First-principles data

[r2SCAN+D3(BJ)] Y2ReO5 (P4/n): hole mass (harmonic mean over directions) = 1.766 m_e
[PBEsol] ordered Ge0.25Si0.75O2 (C2), -2.4% uniaxial strain along [100], other dimensions held: hole mass (harmonic mean over directions) = 2.416 m_e
[r²SCAN] WSSe, sheet (remark: doubtful): hole mass (harmonic mean over directions) = 0.413 m_e
[optB86b-vdW] AlB3N4 (Amm2) (remark: doubtful): hole mass (harmonic mean over directions) = 1.345 m_e